Computed values

Crystal  Symmetry  Case  Method  Remark  Result
ordered Cd0.5Hg0.5Se  P3m1, trigonal  under biaxial strain of +1% in the (0001) plane  DFT-PBE  -  energy relative to the unstrained cell 1.375 meV/atom; mean in-plane stress, positive in tension 0.738 GPa
PbSiGe6  Amm2  +1.6% uniaxial strain along [010], other dimensions held  DFT-PBEsol  -  energy relative to the unstrained cell 2.428 meV/atom; uniaxial stress, positive in tension 1.632 GPa
Ga3AsSb2  Imm2, orthorhombic  [010]–[001] shear strain: +3.6%  MACE-MPA-0 (machine-learned potential)  -  energy relative to the unstrained cell 4.218 meV/atom; shear stress 1.353 GPa
MgZn5O6  R3  +1% biaxial strain in the (0001) plane  rigid-ion Morse (force field)  -  energy relative to the unstrained cell 1.189 meV/atom; mean in-plane stress, positive in tension 1.601 GPa
ordered PbSe0.5Te0.5  P4mm, tetragonal  ε_[001] = +1%, uniaxial  GFN1-xTB (tight binding)  -  energy relative to the unstrained cell 0.377 meV/atom; uniaxial stress, positive in tension 0.394 GPa
GeSc2SeTe3  Imm2, orthorhombic  under biaxial strain of -3.6% in the (001) plane  SevenNet-l3i5 (machine-learned potential)  -  energy relative to the unstrained cell 27.36 meV/atom; mean in-plane stress, positive in tension -4.441 GPa
ZnS  P3m1  -3% biaxial strain in the (0001) plane, other dimensions held  PET-OMAD-S+D3(BJ) (machine-learned potential)  -  energy relative to the unstrained cell 21.76 meV/atom; mean in-plane stress, positive in tension -6.641 GPa
33R-SiC  R3m  +1.6% uniaxial strain along [0001], other dimensions held  PET-OMAD-S+D3(BJ) (machine-learned potential)  -  energy relative to the unstrained cell 4.323 meV/atom; uniaxial stress, positive in tension 8.330 GPa
Li2VCrO4  C2/m, monoclinic  ε_[001] = +1.5%, uniaxial  PET-OMat-S (machine-learned potential)  -  energy relative to the unstrained cell 1.359 meV/atom; uniaxial stress, positive in tension 3.077 GPa
ordered Zr0.25Ti0.75O2  C222, orthorhombic  [100]–[010] shear strain: +2.4%  rigid-ion Morse (force field)  -  energy relative to the unstrained cell 1.313 meV/atom; shear stress 1.414 GPa
Sc2AlGaSiO8  Cm, monoclinic  +2% (010) biaxial strain, out-of-plane dimension fixed  PET-MAD-S 1.6 (machine-learned potential)  -  energy relative to the unstrained cell 10.18 meV/atom; mean in-plane stress, positive in tension 7.479 GPa
BaAlBO3F2  P-62c, hexagonal  ε_[0001] = +1.5%, uniaxial  DFT-PBEsol  -  energy relative to the unstrained cell 0.134 meV/atom; uniaxial stress, positive in tension 1.213 GPa
Ge5Si  Imm2  +0.5% biaxial strain in the (001) plane  optB88-vdW  -  energy relative to the unstrained cell 0.364 meV/atom; mean in-plane stress, positive in tension 0.545 GPa
Cd6S2Se3Te  P31m, trigonal  ε_[0001] = +2.4%, uniaxial  MACE-MPA-0 (machine-learned potential)  -  energy relative to the unstrained cell 3.015 meV/atom; uniaxial stress, positive in tension 1.373 GPa
Hf3VCN3  I4mm, tetragonal  under biaxial strain of -0.5% in the (001) plane  PET-OMat-S (machine-learned potential)  -  energy relative to the unstrained cell 1.012 meV/atom; mean in-plane stress, positive in tension -2.875 GPa
MoO2  -  free-standing 2D crystal, biaxial strain ε∥ = +1%  DFT-PBEsol  -  energy relative to the unstrained cell 4.680 meV/atom; mean in-plane stress, positive in tension 3.253 N/m
TaNbP4  Cm  +3.6% uniaxial strain along [100], other dimensions held  DFT-PBEsol  -  energy relative to the unstrained cell 23.10 meV/atom; uniaxial stress, positive in tension 12.68 GPa
ordered CoGe0.25Si0.75  R3, rhombohedral  ε = +2% along [11-20], all other strain components zero  DFT (LDA)  -  energy relative to the unstrained cell 4.905 meV/atom; uniaxial stress, positive in tension 7.199 GPa
HfNb3O8  Pmmm  +0.8% biaxial strain in the (001) plane  MACE-MPA-0 (machine-learned potential)  -  energy relative to the unstrained cell 2.001 meV/atom; mean in-plane stress, positive in tension 3.169 GPa
TiCoSi  Pnma  +3% uniaxial strain along [010]  PET-MAD-S 1.6 (machine-learned potential)  -  energy relative to the unstrained cell 5.878 meV/atom; uniaxial stress, positive in tension 5.145 GPa
W2MoCrN4  P-3m1, trigonal  ε = -3% along [0001], all other strain components zero  DFT-PBEsol  doubtful  energy relative to the unstrained cell 22.67 meV/atom; uniaxial stress, positive in tension -26.50 GPa
B20 RuSi  -  +1.5% (001) biaxial strain, out-of-plane dimension fixed  DFT-PBEsol  -  energy relative to the unstrained cell 8.719 meV/atom; mean in-plane stress, positive in tension 6.931 GPa
MgZnGe2O6  R3  +2.4% uniaxial strain along [11-20], other dimensions held  MACE-MPA-0 (machine-learned potential)  -  energy relative to the unstrained cell 5.685 meV/atom; uniaxial stress, positive in tension 7.277 GPa
Zr2N  P42/mnm  -4.5% biaxial strain in the (001) plane, other dimensions held  PET-OMat-S (machine-learned potential)  -  energy relative to the unstrained cell 92.00 meV/atom; mean in-plane stress, positive in tension -23.56 GPa
ScGaGeSiO7  P1, triclinic  under biaxial strain of -1% in the (001) plane  DFT-PBEsol  -  energy relative to the unstrained cell 1.677 meV/atom; mean in-plane stress, positive in tension -2.384 GPa
Sb2SeTe2  -  free-standing 2D crystal, biaxial strain ε∥ = +3%  DFT (LDA)  -  energy relative to the unstrained cell 13.32 meV/atom; mean in-plane stress, positive in tension 2.290 N/m
Mn4N  Pm-3m, cubic  under biaxial strain of +1.2% in the (111) plane  DFT-PBE  doubtful: it includes the strain energy of another functional's geometry  energy relative to the unstrained cell -7.575 meV/atom
AgNa4Cl5  Immm  -4.5% biaxial strain in the (001) plane, other dimensions held  CHGNet 0.3.0 (machine-learned potential)  -  energy relative to the unstrained cell 17.64 meV/atom; mean in-plane stress, positive in tension -3.123 GPa
VHfCN  P4/mmm, tetragonal  under biaxial strain of +1% in the (001) plane  MACE-MPA-0 (machine-learned potential)  -  energy relative to the unstrained cell 3.743 meV/atom; mean in-plane stress, positive in tension 5.412 GPa
ordered Si0.5Ge0.5  R-3m, rhombohedral  under biaxial strain of -0.5% in the (0001) plane  PET-MAD-S 1.6 (machine-learned potential)  -  energy relative to the unstrained cell 0.600 meV/atom; mean in-plane stress, positive in tension -0.906 GPa
TaWAl10  P312, trigonal  ε = +2.4% along [11-20], all other strain components zero  DFT-PBE  -  energy relative to the unstrained cell 5.809 meV/atom; uniaxial stress, positive in tension 4.780 GPa
EuZnSiSe4  Ama2, orthorhombic  under biaxial strain of -0.5% in the (010) plane  PET-OMat-S (machine-learned potential)  -  energy relative to the unstrained cell 0.283 meV/atom; mean in-plane stress, positive in tension -0.326 GPa